{"compound": "SnIrO4", "space_group": "No. 65", "method": "hybrid DFT (HSE06)", "calculated lowest direct bandgap [eV]": 1.12}
{"compound": "As2Te2Se", "space_group": "No. 14", "experimental value": "As2Te2Se (amorphous): optical gap = 1.2 eV (absorption gap extrapolated to 0 K)", "method": "hybrid DFT (HSE06)", "calculated electronic band gap [eV]": 0.98}
{"compound": "ZnGa4Se5", "space_group": "No. 156", "method": "HSE06+D3", "average volume per atom [Å³/atom]": 23.3}
{"compound": "Heusler Ru2ZrSn", "method": "r²SCAN, with independent particles", "extinction coefficient k of the film at 365 nm": 3.33, "film refractive index at 365 nm": 4.01}
{"compound": "(0 0 1)-oriented CaHf3S6 surface", "space_group": "No. 141", "method": "r²SCAN+rVV10", "surface formation energy [J/m2]": 0.74}
{"compound": "SrAgP", "space_group": "P63/mmc", "method": "DFT (r2SCAN)", "high-frequency dielectric constant ε_∞": 10.90}
{"compound": "Ga4Ge3O12", "space_group": "C2/m", "system": "(20-1) surface", "method": "DFT (r2SCAN)", "surface formation energy [J/m2]": 0.96}
{"compound": "Zn4Al12GeN2O27", "space_group": "No. 2", "method": "r²SCAN+rVV10", "average volume per atom [Å³/atom]": 9.8}
{"compound": "(01-13)-oriented Mg6SnO3 surface", "space_group": "No. 164", "method": "DFT (r2SCAN)", "surface formation energy [J/m2]": 0.62}
{"compound": "ZrSnO4", "space_group": "No. 13", "method": "DFT (r2SCAN)", "r2SCAN high-frequency relative permittivity": 4.38}
{"compound": "BeGaNS", "space_group": "No. 29", "method": "DD-r²SCANH with spin-orbit coupling", "calculated electronic band gap [eV]": 4.70}
{"compound": "(3 1 0)-oriented Zn3TeS2 surface", "space_group": "No. 36", "method": "r²SCAN+rVV10", "surface formation energy [J/m2]": 0.52}
{"compound": "Zr3BeSiB4", "space_group": "No. 174", "method": "DFT (r2SCAN)", "density [g/cm3]": 5.61, "energy above the lowest-energy combination of other phases [meV per atom]": 114, "cohesive energy (E_coh) [eV/atom]": 6.45, "D(E_F) [per eV per atom]": 0.10}
{"compound": "Ra2TiO4", "space_group": "P21/c", "method": "DFT (r2SCAN)", "shear modulus of elasticity [GPa]": 29, "modulus of elasticity [GPa]": 75}
{"compound": "Ca2Zr3C2O3", "space_group": "No. 166", "method": "DFT (r2SCAN)", "E_form [eV/atom]": -2.29}
{"compound": "Sc2ZrTe2", "space_group": "No. 139", "method": "DFT (r2SCAN)", "remark": "the magnetic order is undecided", "magnetization M [μB per atom]": 0.16}
{"compound": "BaTa8O12", "space_group": "No. 148", "method": "DFT (r2SCAN)", "transport spin polarisation P_t (negative for minority spin) [%]": 0.00, "lowest plasma frequency ω_p along any direction [eV]": 1.75, "largest principal value of the plasma frequency tensor [eV]": 2.40, "electron mean free path–resistivity product λρ_0 [10⁻¹⁶ Ω m²]": 32.0, "best-axis resistivity scaling figure of merit ρ_0 × λ [10⁻¹⁶ Ω m²]": 24.2, "highest ρλ among the transport axes [10⁻¹⁶ Ω m²]": 38.3}
{"compound": "alpha-tellurium(IV) oxide", "space_group": "No. 92", "experimental value": "formation enthalpy = -322.6 kJ/mol (298 K)", "method": "DFT (r2SCAN)", "E_form [eV/atom]": -1.06}
{"compound": "LiInSi", "space_group": "No. 216", "method": "DFT (r2SCAN)", "density [g/cm3]": 4.11, "energy above the lowest-energy combination of other phases [meV per atom]": 37, "cohesive energy (E_coh) [eV/atom]": 3.09}
{"compound": "NdCuO3", "space_group": "No. 62", "method": "Meep, on r²SCAN+U with the gap of HSE06", "wire-grid polarizer extinction ratio at 365 nm [dB]": 14.2, "wire grid polarizer transmission (365 nm) [%]": 69}
{"compound": "AgZn2GaSe4", "space_group": "No. 111", "method": "DFT (r2SCAN)", "E_form [eV/atom]": -0.66}
{"compound": "RbGdTi2O6", "space_group": "Cmc21", "method": "DFT (r2SCAN)", "magnetization M [μB per atom]": 0.00}
{"compound": "Nd2Cu3Zn3Ge3", "space_group": "P-62m", "method": "DFT (r2SCAN)", "remark": "4f moments left out", "magnetization M [μB per atom]": 0.00}
{"compound": "delafossite AgAlO2", "space_group": "R-3m", "system": "carriers: electrons", "method": "PBEsol, with HSE06's band energies", "μ_n from full matrix elements, maximum over axes [cm²/(V s)]": 230, "ab-plane electron mobility μ_e for tetragonal, trigonal or hexagonal symmetry [cm²/(V s)]": 76, "electron mobility along the c axis [cm²/(V s)]": 230, "electron mobility weighted by the density-of-states effective mass to the power 3/2 [cm²/(V s)]": 68, "momentum relaxation time τ_m of electrons [fs]": 39, "absolute value of the Seebeck coefficient S at n = 10¹⁸ cm⁻³ (n-type, same model) [uV/K]": 400}
{"compound": "(1 0 3)-oriented K2Zn2As2Br surface", "space_group": "No. 139", "method": "DFT (r2SCAN)", "surface formation energy [J/m2]": 0.40}
{"compound": "TlSr2LaHf2Zr2O12", "space_group": "No. 1", "system": "temperature: 300", "method": "hybrid DFT (HSE06)", "κ_L,c (300 K, BTE, HSE06) [W m⁻¹ K⁻¹]": 2.22}
{"compound": "ordered Cd0.5Zn0.5GeAs0.5P1.5", "space_group": "No. 1", "method": "DFT (r2SCAN)", "average volume per atom [Å³/atom]": 21.8}
{"compound": "(21-31)-oriented La7Ti8O24 surface", "space_group": "No. 155", "method": "DFT (r2SCAN)", "surface formation energy [J/m2]": 1.32}
{"compound": "Sc2MoB5", "space_group": "No. 63", "method": "DFT (r2SCAN)", "average volume per atom [Å³/atom]": 10.0}
{"compound": "Ta2Mn3Ge", "space_group": "P63/mmc", "method": "DFT (r2SCAN)", "K_0 [GPa]": 180}
{"compound": "MoB4", "space_group": "P63/mmc", "system": "(10-10) surface", "method": "DFT (r2SCAN)", "E_vac − E_F [eV]": 5.28}
{"compound": "trinickel boride", "space_group": "No. 167", "method": "DFT-PBEsol", "magnetization M [μB per atom]": 0.00}